clean ruthenium (0001) surface, ordered monolayer of the carboxylic acid C5H10O2 (R-COOH → RCOO* + ½ H2, R = butyl), surface density 3.97 molecules per nm², 1 in each cell
functional: optB88-vdW on rev-vdW-DF2 geometries
remark: not checked against measurements
per-molecule reaction energy ΔE<sub>r</sub> (from the uncoated surface and gaseous reactant, ΔE<sub>r</sub> < 0 favorable): -1.78 eV

bare α-Al2O3(0001), ordered monolayer of the carboxylic acid C3H6O2 (R-COOH → RCOO* + H*, R = ethyl, H* on a surface anion), 3.41 molecules per nm², 2 per cell
functional: rev-vdW-DF2
remark: not checked against measurements; a surface atom has sunk, which raises the work function, and another form may be as low
per-molecule reaction energy ΔE<sub>r</sub> (from the uncoated surface and gaseous reactant, ΔE<sub>r</sub> < 0 favorable): -2.40 eV
grafting energy per unit area from the vapour onto the ungrafted surface (negative = favourable): -8.2 eV/nm²

hydroxylated α-quartz SiO<sub>2</sub>(0001) (9.7 geminal silanols/nm²), ordered monolayer of the silanetriol C11H24O3Si (O-H* + R-Si(OH)3 → O-Si(OH)2R* + H2O, R = undec-10-enyl), surface density 3.25 molecules per nm², 2 in each cell
functional: optB88-vdW on rev-vdW-DF2 geometries
remark: not checked against measurements; the silanes aren't cross-linked; includes a rearrangement of the surface
per-molecule reaction energy ΔE<sub>r</sub> (from the uncoated surface and gaseous reactant, ΔE<sub>r</sub> < 0 favorable): -1.56 eV

clean copper (111) surface, ordered monolayer of the carboxylic acid C13H26O2 (R-COOH → RCOO* + ½ H2, R = dodecyl), surface density 4.55 molecules per nm², 1 in each cell
functional: rev-vdW-DF2
remark: not checked against measurements
per-molecule reaction energy ΔE<sub>r</sub> (from the uncoated surface and gaseous reactant, ΔE<sub>r</sub> < 0 favorable): -1.56 eV
grafting energy per unit area from the vapour onto the ungrafted surface (negative = favourable): -7.1 eV/nm²
bare-substrate work function: 5.06 eV

bare W(110), ordered monolayer of the sulfonic acid C6H6O3S (R-SO3H → RSO3* + ½ H2, R = phenyl), 4.72 molecules per nm², 2 per cell
functional: optB88-vdW on rev-vdW-DF2 geometries
remark: not checked against measurements
per-molecule reaction energy ΔE<sub>r</sub> (from the uncoated surface and gaseous reactant, ΔE<sub>r</sub> < 0 favorable): -3.06 eV

bare Ta(110), ordered monolayer of the thiol C12H26S (R-SH → RS* + ½ H2, R = dodecyl), 3.72 molecules per nm², 2 per cell
functional: BEEF-vdW on rev-vdW-DF2 geometries
remark: not checked against measurements
per-molecule reaction energy ΔE<sub>r</sub> (from the uncoated surface and gaseous reactant, ΔE<sub>r</sub> < 0 favorable): -3.31 eV
bare-substrate work function: 5.01 eV

clean cobalt (0001) surface, ordered monolayer of the phosphonic acid C6H7O3P (R-PO(OH)2 → RPO3* + H2, R = phenyl), surface density 3.17 molecules per nm², 1 in each cell
functional: r2SCAN+rVV10 on rev-vdW-DF2 geometries
remark: not checked against measurements
per-molecule reaction energy ΔE<sub>r</sub> (from the uncoated surface and gaseous reactant, ΔE<sub>r</sub> < 0 favorable): -1.79 eV
bare-substrate work function: 5.10 eV

pristine (001) facet of monoclinic-phase HfO<sub>2</sub>, ordered monolayer of the carboxylic acid C19H38O2 (R-COOH → RCOO* + H*, R = octadecyl, H* on a surface anion), surface density 2.53 molecules per nm², 2 in each cell
functional: rev-vdW-DF2
remark: not checked against measurements; includes a rearrangement of the surface
per-molecule reaction energy ΔE<sub>r</sub> (from the uncoated surface and gaseous reactant, ΔE<sub>r</sub> < 0 favorable): -3.89 eV
grafting energy per unit area from the vapour onto the ungrafted surface (negative = favourable): -9.8 eV/nm²

clean molybdenum (110) surface, ordered monolayer of the phosphonic acid C6H6F9O3P (R-PO(OH)2 → RPO3H* + ½ H2, R = 1H,1H,2H,2H-perfluorohexyl), surface density 2.86 molecules per nm², 1 in each cell
functional: rev-vdW-DF2
remark: not checked against measurements
per-molecule reaction energy ΔE<sub>r</sub> (from the uncoated surface and gaseous reactant, ΔE<sub>r</sub> < 0 favorable): -3.10 eV
grafting energy per unit area from the vapour onto the ungrafted surface (negative = favourable): -8.9 eV/nm²
bare-substrate work function: 4.83 eV

clean Cu<sub>2</sub>O(111), ordered monolayer of the thiol C11H24S (R-SH → RS* + H*, R = undecyl, H* on a surface anion), surface density 3.23 molecules per nm², 1 in each cell
functional: rev-vdW-DF2
remark: not checked against measurements; a non-stoichiometric surface may be more stable; includes a rearrangement of the surface
per-molecule reaction energy ΔE<sub>r</sub> (from the uncoated surface and gaseous reactant, ΔE<sub>r</sub> < 0 favorable): -2.53 eV
grafting energy per unit area from the vapour onto the ungrafted surface (negative = favourable): -8.2 eV/nm²

bare anatase TiO2(101), ordered monolayer of the carboxylic acid C13H26O2 (R-COOH → RCOO* + H*, R = dodecyl, H* on a surface anion), 3.45 molecules per nm², 2 per cell
functional: rev-vdW-DF2
remark: not checked against measurements
per-molecule reaction energy ΔE<sub>r</sub> (from the uncoated surface and gaseous reactant, ΔE<sub>r</sub> < 0 favorable): -2.17 eV
grafting energy per unit area from the vapour onto the ungrafted surface (negative = favourable): -7.5 eV/nm²

bare monoclinic ZrO2(-111), ordered monolayer of the phosphonic acid C8H19O3P (R-PO(OH)2 → RPO3H* + H*, R = octyl, H* on a surface anion), 2.25 molecules per nm², 1 per cell
functional: BEEF-vdW on rev-vdW-DF2 geometries
remark: not checked against measurements; protons moved, so the layer isn't quite the equation's product
per-molecule reaction energy ΔE<sub>r</sub> (from the uncoated surface and gaseous reactant, ΔE<sub>r</sub> < 0 favorable): -3.22 eV

pristine (001) facet of monoclinic-phase WO<sub>3</sub>, ordered monolayer of the amine C10H6F17N (R-NH2 → RNH2*, R = 1H,1H,2H,2H-perfluorodecyl), surface density 3.69 molecules per nm², 2 in each cell
functional: optB88-vdW on rev-vdW-DF2 geometries
remark: not checked against measurements
per-molecule reaction energy ΔE<sub>r</sub> (from the uncoated surface and gaseous reactant, ΔE<sub>r</sub> < 0 favorable): -2.75 eV